orthorhombic Ca2Zn3Ga4Si (C222, no. 21), substitutional Hg on the Ga site (HgGa) (site 2 of 3), substituted fraction x = 1/12
functional: OFR2
remark: doubtful: it includes the strain energy of another functional's geometry
substitution energy E_sub: 0.39 eV

CaMgTi2O6 (R3), Ga substituting for Mg, 1 in 4
functional: DFT-r2SCAN
substitution energy E_sub: 3.73 eV

rock-salt lead(II) telluride, substitutional Gd on the Pb site (GdPb), substituted fraction x = 1/16
functional: DFT-r2SCAN
remark: doubtful
substitution energy E_sub: -2.07 eV

Cd3SnSe4 (I-42m), Pb substituting for Sn, 1 in 4
functional: PET-OMat-S (machine-learned potential)
substitution energy E_sub: -0.35 eV